Sc8InGaAl2N12 (#2) ((001)-plane biaxial strain: -4.5%) was studied in DFT (PBE), where its volume equals 10.2 Å³ per atom.

HfZr2TiS8 (#38) was studied in DFT (PBEsol), where its density equals 4.010 g/cm³, its mean distance to the nearest neighbour equals 2.419 Å, its lattice constant a equals 3.569 Å, its lattice constant b equals 9.927 Å, its lattice constant c equals 15.55 Å and its mean distance from the S site to its 2 nearest neighbours equals 2.456 Å.